Task: estimate the PBEsol on r2SCAN geometries result for an Rh atom inserted into amorphous TaC (relaxation started from the biggest holes in the network, averaged over sites) (remark: not checked against measurements; a learned potential made the glass; the glass settled further at some sites).
Answer: solution energy relative to bulk Rh -1.34 eV

Q: What does r²SCAN give for substitutional palladium on the silicon site in 4H-carborundum (P6₃mc) (h configuration on the Si sublattice, M(q = +2) = 0 μ_B, M(q = +1) = 1 μ_B) (remark: such values missed their lab check)?
A: The Franck–Condon shift d_FC in charge state +2, from the geometry of charge state +1 is 0.23 eV, the electron–phonon coupling strength (Huang–Rhys factor) in charge state +2, from the geometry of charge state +1 is 3.5, the effective phonon energy ħΩ in charge state +2, along the +2/+1 configuration coordinate is 49 meV, the Franck–Condon shift d_FC in charge state +1, from the geometry of charge state +2 is 0.24 eV, the electron–phonon coupling strength (Huang–Rhys factor) in charge state +1, from the geometry of charge state +2 is 3.7 and the effective phonon energy ħΩ in charge state +1, along the +2/+1 configuration coordinate is 53 meV.

Task: estimate the HSE06 on r2SCAN geometries result for a Zn atom (bonded to 4 O at 1.91 to 2.14 Å) in indium zinc oxide (amorphous, 1 In per 5 Zn) (melt-quench model no. 1, without defects) (remark: such values missed their lab check; a learned potential made the glass).
Answer: ⁶⁷Zn C_Q 24.5 MHz

Task: estimate the rev-vdW-DF2 result for Al(CH₃CH(CH₂)CH₃)Cl bound to the mixed Al–Ir termination of IrAl(110).
Answer: d_min(Al–Ir), adsorbate Al to surface Ir 2.55 Å, nearest-neighbor distance from adsorbate Al to surface Al 2.85 Å, d_min(Cl–Al), adsorbate Cl to surface Al 2.51 Å, Al–C bond length in the adsorbate 1.98 Å, max. C-C bond length (adsorbate) 1.54 Å and Al–Cl bond length in the adsorbate 2.28 Å

Task: estimate the HSE06 on r2SCAN geometries result for an O atom (bonded to 3 Ga; 3.60 Å from the defect) at interstitial H (charge -1; as a hydroxyl; nearest metals Ga at 2.4 Å, In at 2.6 Å, Ga at 2.6 Å, In at 3.0 Å and Zn at 3.1 Å) in a-InGaZnO (In:Ga:Zn = 2:3:1) (remark: such values missed their lab check; a learned potential made the glass; metals trap two of the electrons, and in HSE06 such forms are almost never as stable as charge +1).
Answer: oxygen-17 quadrupolar coupling C_Q 5.99 MHz

Q: What does LAK on r2SCAN geometries give for an O atom (bonded to 1 In, 1 Ga and 2 Zn; 3.70 Å from the defect) at an O vacancy holding two H (charge +2; as one H on metal and a hydroxyl; the missing O was bonded to 2 In and 2 Ga; nearest metals Ga at 1.8 Å, In at 2.0 Å, Ga at 2.4 Å, In at 2.6 Å and In at 3.7 Å) in amorphous InGaZnO4 (cooled at 270 K/ps) (remark: such values missed their lab check; a learned potential made the glass)?
A: The oxygen-17 quadrupolar coupling C_Q is 2.66 MHz.

Task: estimate the transition-state theory with Eckart tunneling on CCSD(T)//ωB97X-D3(BJ) result for the gas-phase formation of Al(CH₃)Cl₂ and SiH₂ClCH₃ from Al(CH₃)₂Cl and SiH₂Cl₂ via ligand exchange (remark: not checked against measurements).
Answer: log10 k at 100 °C (high-pressure limit, k in cm³ molecule⁻¹ s⁻¹) -27.6, log10 k at 200 °C (high-pressure limit, k in cm³ molecule⁻¹ s⁻¹) -25.1, log10 k at 300 °C (high-pressure limit, k in cm³ molecule⁻¹ s⁻¹) -23.3 and log10 k at 400 °C (high-pressure limit, k in cm³ molecule⁻¹ s⁻¹) -22.1

Task: estimate the a collision-limit estimate on r2SCAN-D4//PBE0-D3(BJ) result for the gas-phase reaction MoO(OiPr)4 → MoO(OiPr)3 + OiPr (remark: not checked against measurements).
Answer: upper-bound log10 k(p→∞) at 200 °C, with k in s⁻¹ -10.7, upper-bound log10 k(p→∞) at 300 °C, with k in s⁻¹ -5.1 and upper-bound log10 k(p→∞) at 400 °C, with k in s⁻¹ -1.1

Task: estimate the transition-state theory on optB88-vdW//r2SCAN+rVV10 result for the reaction Mo(CO)6 → Mo(CO)5* + CO* at a full inhibitor layer of benzenethiol (bound by PhSH → C6H5* + S* + ½ H2; 2.0 per nm²), less one molecule per cell, on clean tungsten (110) surface (supercell area 1.48 nm², p_gas = 10 Pa) (remark: not checked against measurements; an upper limit; other bonds change too; with estimated vibrations).
Answer: log10 of the site-normalised net rate (s⁻¹) at 150 °C, parallel reactions not considered 4.2, log10 of the site-normalised net rate (s⁻¹) at 250 °C, parallel reactions not considered 4.2 and log10 of the site-normalised net rate (s⁻¹) at 350 °C, parallel reactions not considered 4.1

Task: estimate the rev-vdW-DF2//r2SCAN+rVV10 result for TiCl4 adsorbed on a free sheet of graphene (coverage 0.77 per nm², intact) (remark: not checked against measurements).
Answer: adsorption energy, negative when adsorption is favourable -0.39 eV

Task: estimate the scalar-relativistic Hartree-Fock result for an isolated pair of neutral Ag and Hf atoms (lowest electronic state found, head-on collision, by centre-of-mass energy) (remark: not checked against measurements).
Answer: closest-approach distance at 300 eV 0.954 Å, closest-approach distance at 1000 eV 0.723 Å and closest-approach distance at 3000 eV 0.532 Å

Q: What does ωB97X-D3(BJ) give for gaseous AlH3(PH3)⁺ (doublet, cation of: trihydrido(phosphine)aluminium)?
A: The zero-point energy E_ZP is 1.228 eV, the smallest harmonic wavenumber is 84 cm^-1 and the highest harmonic vibrational frequency is 2560 cm^-1.

Q: What does rev-vdW-DF2 give for the reaction N2* → 2 N* on Co/Si-terminated CoSi(100) precovered with 15.4 Si per nm² (A = 1.17 nm²) (remark: the surface itself rearranges)?
A: The N–N separation in the transition state of the bond undergoing scission is 1.94 Å, the TS imaginary mode frequency with a frozen slab (absolute value) is 479 cm^-1, the net adsorbate charge at the transition state from Bader analysis is -3.45 e and the ZPE(TS) − ZPE(reactant state) is 0.01 eV.

Task: estimate the LAK on r2SCAN geometries result for an In atom (bonded to 6 O at 2.06 to 2.60 Å) in amorphous In-Ga-Zn oxide (In:Ga:Zn = 3:1:1) (defect-free, quenched sample 3) (remark: such values missed their lab check, which had only other elements; a learned potential made the glass).
Answer: ¹¹⁵In quadrupole coupling C_Q (eQV_zz/h) 224 MHz

Task: estimate the r2SCAN-D4//ωB97X-D3(BJ) result for the gas-phase ion-pair formation e⁻ + SnH(OMe)3 → SnH(OMe)2⁻ + OCH3⁺ (rearranged) + e⁻ (remark: not checked against measurements).
Answer: thermodynamic threshold (T = 0 K) 7.95 eV

Q: What does RPBE//rev-vdW-DF2 give for CH₃C(O)NCH* + O* → CH₃C(O)NC* + OH* on Co(0001) (remark: not checked against measurements)?
A: The reaction energy with each species adsorbed separately is -0.20 eV.

Task: estimate the PBEsol ΔSCF on r2SCAN+rVV10 geometries result for a C atom (bonded to 3 H and Al) of intact adsorbed AlMeCl2 on surface-hydroxylated (0001) α-Al₂O₃ (areal density of bridging OH = 15.3 nm⁻²) (surface coverage 0.73 nm⁻²) (remark: not checked against measurements).
Answer: core-level C 1s binding-energy shift (relative to C bonded to 3 H and Al in gaseous AlMeCl2) -2.59 eV

Task: estimate the r2SCAN+rVV10 result for the reaction Zr* + F* + HCOOH(g) → Zr(HCOO)* + HF(g) at a top Zr atom (originally bonded to 6 F) on β-ZrF4(-111) (1.80 nm² cell) (remark: not checked against measurements).
Answer: ΔE_uptake of the ligand 0.06 eV

Task: estimate the transition-state theory on optB88-vdW//r2SCAN+rVV10 result for bis(cyclopentadienyl)ruthenium adsorbed on a-HfO₂ (6.7 OH/nm²) (supercell area of 1.19 nm²) (remark: not checked against measurements; one patch of a glass that a learned potential made).
Answer: activation energy of non-dissociative desorption at 250 °C (Arrhenius) 1.02 eV, log10 of the molecular desorption rate constant in s⁻¹ at 150 °C 4.1, log10 of the molecular desorption rate constant in s⁻¹ at 250 °C 6.5, log10 of the molecular desorption rate constant in s⁻¹ at 350 °C 8.0 and log10 of the molecular desorption rate constant in s⁻¹ at 450 °C 9.1

Task: estimate the r2SCAN+rVV10//rev-vdW-DF2 result for an adlayer of atomic O on Si-terminated hexagonal MoSi2(10-11) (1.07 nm² cell) (remark: not checked against measurements; the surface itself rearranges; at best metastable in rev-vdW-DF2; lies above a mixture of thinner and denser layers in rev-vdW-DF2; may be far too high, as forms that rebuild the surface were set aside).
Answer: average formation energy per adsorbate with respect to O₂ gas, 16.9 adsorbates/nm² -3.72 eV

Task: estimate the r²SCAN result for polar orthorhombic (Pca21) ZrO₂ with Gd on 6.25% of the cation sites and compensating vacancies on 1.56% of the O sites (film orientation (111), biaxial strain +2%, alloy model: one Zr₃₀Gd₂O₆₃ SQS, domain state: single, tensor axes: 1 = long axis, 3 = P direction from the fluorite reference) (remark: not checked against measurements).
Answer: elastic constant C44 65 GPa, elastic constant C55 43 GPa and elastic constant C66 82 GPa

Task: estimate the scalar-relativistic ωB97M-V result for the Ni–Ba pair (neutral atoms, isolated) (lowest-energy electronic solution found, classical scattering integral over the repulsive part of the pair potential, energy as E_CM) (remark: not checked against measurements).
Answer: momentum transfer cross-section σ_mt at a collision energy of 100 eV 4.18 Å², momentum transfer cross-section σ_mt at a collision energy of 300 eV 2.74 Å², momentum transfer cross-section σ_mt at a collision energy of 1000 eV 1.56 Å² and momentum transfer cross-section σ_mt at a collision energy of 3000 eV 0.830 Å²

Q: What does r²SCAN give for Au-Al divacancy in gold dialuminide (AuAl₂) (Fm3̄m) (remark: this method missed its lab check on diffusion in compounds; a lower path may exist)?
A: The migration barrier is 1.16 eV and the activation energy for diffusion (formation + migration), stoichiometric crystal at 300 °C is 4.68 eV.

Task: estimate the HSE06-D3(BJ)//r2SCAN+rVV10 with a ωB97M-V cluster correction result for the etch step (*Si)(*SiH)2SiH + HF(g) + HF(g) → (*Si)(*SiH)2SiF + HF(g) + H2(g) (HF replacing H, with a second HF as the proton's relay) on H-covered Si(110) with one adatom bound to each topmost Si (in-plane cell area of 1.25 nm²) (remark: not checked against measurements).
Answer: pre-reaction coadsorption energy of the two molecules (negative values indicate binding) -0.43 eV, ΣE(isolated products) − ΣE(isolated reactants) -0.93 eV, reaction energy before product desorption (relative to isolated reactants) -1.26 eV and total desorption energy of the two gaseous products 0.32 eV